First-principles data

When Ag₄YLa [Cmmm, orthorhombic] is calculated with r²SCAN, the electrons per atom (filled shells, La 5d) is 2.6, the band centre from the Fermi level (filled shells, La 5d) is -2.24 eV, the electrons per atom (filled shells, La 4f) is 0.1, the band centre from the Fermi level (filled shells, La 4f) is -2.52 eV, the electrons per atom (filled shells, Y 4d) is 2.1 and the band centre from the Fermi level (filled shells, Y 4d) is -2.10 eV. When KPuSn2F8 [P-1] is calculated with HSE, the computed band gap is 3.64 eV. We ran HSE on TaMnMgO₆ [P4₂nm, tetragonal] and found that its computed band gap is 0.12 eV. When Ta2Nb5Ir [I4/mmm] is calculated with r²SCAN, the shear modulus is 79.4 GPa, the Young's modulus is 212 GPa, the Poisson ratio is 0.33, the density is 12.2 g/cm³, the hydrostatic bulk modulus is 210 GPa and the universal anisotropy index is 0.09. When Pt₈PdSr₃ [R3̄m, rhombohedral] is calculated with r²SCAN, the permittivity at 633 nm (ε1) is -8.2 and the permittivity at 633 nm (ε2) is 23. We ran r2SCAN+U on MnVF6 [P-1] and found that its field gradient Vzz (Mn) is -1.34 ×10²¹ V/m², its field gradient's asymmetry (Mn) is 0.95, its quadrupole coupling size (Mn) is 10.7 MHz, its highest NQR line (Mn) is 2.85 MHz, its field gradient Vzz (V) is 10.7 ×10²¹ V/m² and its field gradient's asymmetry (V) is 0.12. When In₂MnO₅ [Pnma, orthorhombic] is calculated with r2SCAN+U, the largest spin moment within a sphere is 2.54 μB and the best other order less best altermagnet is -3.5 meV per magnetic atom. We ran r2SCAN+rVV10 on Si2O3(OH)2 [C2] and found that its mean Bader charge (H) is 0.67 e, its mean Bader charge (Si) is 3.36 e and its mean Bader charge (O) is -1.61 e. When EuLi₂GeO₄ [I4̄2m, tetragonal] is calculated with r²SCAN, the electron density of states mass is 0.42 m_e, the effective density of conduction states at 300 K is 6.8e+18 per cm³, the distance to the next conduction band of its spin is 1.29 eV, the distance to the conduction bottom of the other spin is 0.07 eV, the hole density of states mass is 41 m_e and the effective density of valence states at 300 K is 6.5e+21 per cm³. In the lab, Ga2S3 (β, monoclinic, Cc) shows a size of the birefringence of 0.0239 (single crystal). In the lab, Ga2S3 (γ, F-43m) shows an electronic permittivity of 5.8 (298 K, infrared reflectivity). When Ga₂S₃ [P6₁22, hexagonal] is calculated with r2SCAN shifted to the HSE06 gap, the refractive index at long wavelengths is 2.35, the electronic permittivity is 5.52, the refractive index at 589 nm is 2.46, the birefringence at long wavelengths is 0.110, the birefringence at 589 nm is 0.128 and the Abbe number is 17. When Ir₃Rh₇ [C2/m, monoclinic] is calculated with r²SCAN, the permittivity at 633 nm (ε1) is -36 and the permittivity at 633 nm (ε2) is 37. When In₄Bi₂S₉ [P3̄c1, trigonal] is calculated with r²SCAN, the computed band gap is 1.58 eV. We ran r²SCAN on InScZnF₆ [P312, trigonal] and found that its energy above hull is 67 meV/atom, its cohesive energy is 4.57 eV/atom and its density is 3.72 g/cm³. We ran r²SCAN on Ru₂Ac₃O₁₀ [C2/m, monoclinic] and found that its states at the Fermi level per eV per atom of its element (Ac 6d) is 0.045, its states at the Fermi level per eV per atom of its element (Ac 5f) is 0.018, its states at the Fermi level per eV per atom of its element (Ru 4d) is 0.72 and its states at the Fermi level per eV per atom of its element (O 2p) is 0.20. We ran r2SCAN+rVV10 on AgCeFrS₃ [Cmcm, orthorhombic] and found that its electrons per atom (filled shells, Ag 4d) is 9.8, its band centre from the valence band top (filled shells, Ag 4d) is -3.53 eV, its electrons per atom (filled shells, Ce 5d) is 2.2, its electrons per atom (filled shells, Ce 4f) is 1.0, its band centre from the valence band top (filled shells, Ce 4f) is -0.79 eV and its electrons per atom (filled shells, S 3p) is 4.7. When Rh₂SiSb [Pmc2₁, orthorhombic] is calculated with r²SCAN, the nearest neighbours (Rh–Si) is 2.31 Å and the nearest neighbours (Rh–Sb) is 2.59 Å. We ran r2SCAN+U on CoAg₃Na₃Cl₈ [R3̄m, rhombohedral] and found that its energy above hull is 12 meV/atom and its density is 3.59 g/cm³. When 121Sb Mössbauer spectroscopy of K₂SbF₅ [Cmcm, orthorhombic] is calculated with r²SCAN, the isomer shift against InSb (Sb) is -4.68 mm/s, the quadrupole coupling (Sb) is 13.81 mm/s, the field gradient Vzz (Sb) is -31.5 ×10²¹ V/m² and the field gradient's asymmetry (Sb) is 0.08. When CuNbSi₂ [P4/nmm, tetragonal] is calculated with r²SCAN, the states at the Fermi level per eV per atom of its element (Nb 4d) is 0.46, the states at the Fermi level per eV per atom of its element (Cu 3d) is 0.027 and the states at the Fermi level per eV per atom of its element (Si 3p) is 0.041. We ran r²SCAN on NbKF₆ [P4₂/mcm, tetragonal] and found that its energy above hull is 0.0 meV/atom, its cohesive energy is 4.97 eV/atom and its density is 3.05 g/cm³. We ran r²SCAN on KPO₃NH₃ [P2₁/c, monoclinic] and found that its bulk modulus is 33 GPa. When Hg₂As₂O₇ [P1̄, triclinic] is calculated with r²SCAN, the mean Bader charge (Hg) is 1.22 e, the mean Bader charge (As) is 2.79 e and the mean Bader charge (O) is -1.15 e. When Li₂KCsTe₂ [P4mm, tetragonal] is calculated with r2SCAN+rVV10, the formation energy is -1.25 eV per atom. We ran r2SCAN+U+rVV10 on MoS₂Br₁₂ [C2/m, monoclinic] and found that its formation energy is -0.22 eV per atom.